Computed values

r²SCAN run on melt-quenched amorphous InGaZnO4 (quench rate 3 K/ps), Ga atom (bonded to 4 O; 3.72 Å from the defect) at an O vacancy (charge +2; the missing O was bonded to 2 Ga and 2 Zn; nearest metals Ga at 2.1 Å, Zn at 2.2 Å, Zn at 2.3 Å, Ga at 2.3 Å and In at 3.4 Å) (remark: such values missed their lab check; a learned potential made the glass) finished: quadrupole coupling C_Q of ⁷¹Ga = 17.3 MHz, field-gradient asymmetry η = 0.50
HSE06 on r2SCAN geometries run on In-Ga-Zn oxide (amorphous, 1:3:2 metal atomic ratio), Ga atom (bonded to 4 O; 3.53 Å from the defect) at interstitial H (charge -1; as H on metal; nearest metals Ga at 1.5 Å, Zn at 2.6 Å, Ga at 3.0 Å, Ga at 3.0 Å and Ga at 3.1 Å) (remark: such values missed their lab check; a learned potential made the glass; usually not the lowest form at this charge) finished: quadrupole coupling C_Q of ⁷¹Ga = -11.4 MHz
r²SCAN run on glassy Ga2O3, Ga atom (bonded to 5 O; 3.85 Å from the defect) at an O vacancy (charge 0; the missing O was bonded to 3 Ga; nearest metals Ga at 1.5 Å, Ga at 1.6 Å, Ga at 2.2 Å, Ga at 3.4 Å and Ga at 3.5 Å) (remark: such values missed their lab check; a learned potential made the glass) finished: quadrupole coupling C_Q of ⁷¹Ga = -11.9 MHz, field-gradient asymmetry η = 0.83
HSE06 on r2SCAN geometries run on In-Ga-Zn oxide (amorphous, 2:2:1 metal atomic ratio), Ga atom (neighbours O at 1.86, 1.88, 1.89, 2.02 and 2.08 Å; nearest metal Ga at 3.03 Å; 2.83 Å from the defect) at interstitial H (charge +1; as a hydroxyl; nearest metals Ga at 2.5 Å, In at 2.7 Å, Ga at 2.8 Å, Zn at 2.8 Å and In at 2.9 Å) (remark: such values missed their lab check; a learned potential made the glass) finished: quadrupole coupling C_Q of ⁷¹Ga = -20.2 MHz, field-gradient asymmetry η = 0.86
HSE06 on r2SCAN geometries run on amorphous Ga-Zn mixed oxide with a molar Ga-to-Zn ratio of 2:1, Ga atom (bonded to 4 O; 2.17 Å from the defect) at an O vacancy (charge +2; the missing O was bonded to 3 Ga; nearest metals Ga at 2.2 Å, Ga at 2.2 Å, Ga at 2.8 Å, Ga at 3.3 Å and Zn at 3.4 Å) (remark: such values missed their lab check; a learned potential made the glass; includes a lasting rearrangement of the glass) finished: quadrupole coupling C_Q of ⁷¹Ga = -20.8 MHz
HSE06 on r2SCAN geometries run on amorphous In-Ga mixed oxide with a molar In-to-Ga ratio of 2:1, Ga atom (neighbours O at 1.83, 1.83, 1.85 and 1.89 Å; nearest metal Ga at 3.06 Å; 2.13 Å from the defect) at an O vacancy (charge +2; the missing O was bonded to 3 In and 1 Ga; nearest metals In at 2.1 Å, Ga at 2.1 Å, In at 2.4 Å, In at 2.7 Å and Ga at 3.1 Å) (remark: such values missed their lab check; a learned potential made the glass; the sign means little, as η is near 1) finished: quadrupole coupling C_Q of ⁷¹Ga = -9.4 MHz, field-gradient asymmetry η = 0.97